Calculated properties

* bare molybdenum(110) versus amorphous SiO₂, OH coverage 4.1 nm⁻², initial uptake of bis(ethylbenzene)molybdenum after the inhibitor aniline (100 Pa; a layer with a one-molecule gap in each cell wherever it stays), precursor at 10 Pa: transition-state theory on rev-vdW-DF2//r²SCAN+rVV10 (no better than guessing on published processes) (remark: this method missed its lab check on sticking probabilities; first steps on ideal surfaces, not a film's selectivity; one patch of a glass that a learned potential made; the limits are for a further step that takes 1 s or no time; the slab has a lower form; this approach missed its lab check on selectivity; uptake on Mo(110) may be too high; uptake on SiO2 is rough) lower bound on log10(r_uptake on Mo(110) / r_uptake on SiO₂) at 150 °C 6.5, lower bound on log10(r_uptake on Mo(110) / r_uptake on SiO₂) at 250 °C 6.4, lower bound on log10(r_uptake on Mo(110) / r_uptake on SiO₂) at 350 °C 6.3, upper limit of the log10 uptake-rate ratio Mo(110)/SiO₂ at 150 °C 8.9, upper limit of the log10 uptake-rate ratio Mo(110)/SiO₂ at 250 °C 10.9, upper limit of the log10 uptake-rate ratio Mo(110)/SiO₂ at 350 °C 12.3